Calculated properties

alpha-cristobalite SiO$_2$ (101) surface, single silanol coverage 4.9 /nm², reaction O-Sb(OEt)2* + H2O + H2O → O-Sb(OH)(OEt)* + EtOH + H2O (co-reactant's ligand exchange; following O-H* + Sb(OEt)3 → O-Sb(OEt)2* + EtOH; the grafted Sb is bonded to one O of the surface), 1.63 nm² supercell by r²SCAN+rVV10 -> zero-point vibrational energy (ZPVE) correction to the barrier height, measured from the adsorbed state -0.13 eV, ΔE$_{ZPE}$ of the TS with respect to the separated reactants 0.08 eV, zero-point correction to the co-adsorption energy of both molecules before reaction 0.21 eV, ΔZPE of reaction (separated reactants → separated products) 0.03 eV